compound & space group & case & theory & result \\
\hline
La$_{2}$TeF$_{4}$ & R$\bar{3}$m, #166 & - & r2SCAN+rVV10 & ρ 6.40 g cm⁻³; cohesion energy 6.02 eV/atom \\
BaHgPb & P$\bar{6}$m2, #187 & - & r²SCAN & net magnetization 0.00 μB per atom \\
AgPd$_{2}$SnSe$_{4}$ & R$\bar{3}$m, #166 & - & r²SCAN & enthalpy of formation -0.25 eV/atom \\
K2SrCr2O8 & R-3m & - & HSE & calculated minimum direct band gap 4.46 eV \\
SrNbB$_{4}$ & P6/mmm, #191 & without spin polarization & r²SCAN & B$_{0}$ 179 GPa \\
Lu$_{2}$SbSe$_{3}$I$_{3}$ & Cm, #8 & gap: HSE06, wavelength: 589, thickness: 500 & r2SCAN with independent particles and HSE06's gap, at long wavelengths & long-wavelength refractive index (IPA) 2.62; long-wavelength birefringence in the independent-particle approximation 0.133 \\
NaP$_{2}$N$_{3}$F$_{2}$ & P3, #143 & - & HSE & calculated bandgap 6.04 eV \\
NaFePdF6 & R3 & - & r2SCAN+rVV10 & atomic volume 13.6 Å3/atom \\
WRe3OsAl5 & P4mm & - & r²SCAN & enthalpy of formation -0.37 eV/atom \\
Li$_{5}$Cu$_{2}$Al & R$\bar{3}$m, #166 & - & GGA-PBE & ρ 2.62 g cm⁻³; decomposition energy ΔE$_{d}$ (compound minus competing phases) 18 meV atom⁻¹; cohesion energy 2.41 eV/atom; density of states at the Fermi energy 0.35 per eV per atom \\
NaLuHf2O6 & Pmc21 & - & r2SCAN+rVV10 & ρ 8.89 g cm⁻³; decomposition energy ΔE$_{d}$ (compound minus competing phases) 0 meV atom⁻¹; cohesion energy 7.21 eV/atom \\
ReBeP & I4mm, #107 & - & r²SCAN & enthalpy of formation -0.42 eV/atom \\
NbSeBr$_{3}$ & P2/c, #13 & - & r2SCAN+rVV10 & enthalpy of formation -0.99 eV/atom \\
Eu$_{2}$Ir$_{9}$B$_{6}$ & P6/mmm, #191 & - & r²SCAN & ρ 14.66 g cm⁻³; decomposition energy ΔE$_{d}$ (compound minus competing phases) -13 meV atom⁻¹; cohesion energy 6.77 eV/atom; density of states at the Fermi energy 0.63 per eV per atom \\
Rb$_{2}$SrCr$_{2}$O$_{8}$ & R$\bar{3}$m, #166 & - & HSE & calculated bandgap 4.37 eV \\
CrWI2Cl4 & P-1 & - & r2SCAN+U & ρ 4.13 g cm⁻³ \\
BaMnFe$_{3}$O$_{7}$ & P2$_{1}$, #4 & - & r2SCAN+U & energy of the lowest non-altermagnetic order relative to the lowest altermagnetic order 29.7 meV per magnetic atom; average AM spin splitting 0.001 eV; largest altermagnetic band splitting 0.02 eV \\
CaPt$_{6}$B$_{3}$ & P$\bar{6}$m2, #187 & - & r²SCAN & ρ 13.24 g cm⁻³; decomposition energy ΔE$_{d}$ (compound minus competing phases) -22 meV atom⁻¹; cohesion energy 6.02 eV/atom; density of states at the Fermi energy 0.28 per eV per atom \\
AgCuO2 & P21/c & - & r²SCAN & enthalpy of formation -0.49 eV/atom \\
UNiSi & Pnma, #62 & - & r²SCAN & largest atom-resolved magnetic moment 2.08 Bohr magnetons; J$_{s}$ 0.00 T; absolute value of the spin polarization at E$_{F}$ 0.0 %; energetic preference for ferromagnetism over the lowest-lying alternative ordering -7 meV per magnetic atom \\
caesium tetrachloropalladate(II) & P4/mmm, #123 & - & GGA-PBE & enthalpy of formation -1.46 eV/atom \\
NiHg & Pm$\bar{3}$m, #221 & - & r²SCAN & net magnetization 0.00 μB per atom \\
CuSnTa$_{2}$Se$_{4}$ & R3m, #160 & - & r²SCAN & atomic volume 21.0 Å3/atom \\
La$_{2}$NiCoO$_{6}$ & R$\bar{3}$, #148 & - & r2SCAN+U & ρ 7.13 g cm⁻³; decomposition energy ΔE$_{d}$ (compound minus competing phases) -13 meV atom⁻¹ \\